Calculated properties

rev-vdW-DF2 gives Ti2Sn2S5Se3 (P3m1) (at p = 2 GPa) a mean atomic volume of 21.1 Å³ per atom.
DFT-PBEsol predicts that Hf3ZrRu4 (C2/m) has a mean atomic volume of 16.6 Å³ per atom.
DFT (LDA) gives Sr3Zn4Si2 (C2/m) (+2.25% biaxial strain in the (001) plane) a mean atomic volume of 23.2 Å³ per atom.
DFT-PBEsol predicts that Ta2WCo9 (R3m) ((10-10) in-plane biaxial strain of +1.5%) has a mean atomic volume of 11.6 Å³ per atom.
DFT (r2SCAN) gives ZnNbVO6 (Cm) (+2% strain applied along the [100] axis) a mean atomic volume of 11.7 Å³ per atom.
rVV10 predicts that C2F6Zn (P21/c) (at p = 2 GPa) has a mean atomic volume of 12.0 Å³ per atom.
PET-OMat-S (machine-learned potential) predicts that Ti2Al3Pt3 (R-3m) has a mean atomic volume of 15.5 Å³ per atom.
DFT (r2SCAN) gives CdOsH6 (R-3) a mean atomic volume of 8.2 Å³ per atom.